Simulation summary

amorphous InGaZnO4 of low density (4.75 g/cm³), Zn atom (with a share of the trapped electrons; neighbours O at 1.92 and 2.02 Å; nearest metal Zn at 2.32 Å; 4.16 Å from the defect) at interstitial H (charge -1; as a hydroxyl; nearest metals Zn at 2.4 Å, Zn at 2.4 Å, Zn at 2.5 Å, Zn at 2.5 Å and Ga at 2.6 Å) by LAK ΔSCF on r2SCAN geometries (remark: not checked against measurements; a learned potential made the glass; it may ionize in a larger cell; metals trap two of the electrons, and in HSE06 such forms are almost never as stable as charge +1; without the cell's charged background, about 0.2 eV higher per unit of positive charge) -> core-level Zn 2p binding-energy shift (relative to its element's mean in the defect-free film) -0.35 eV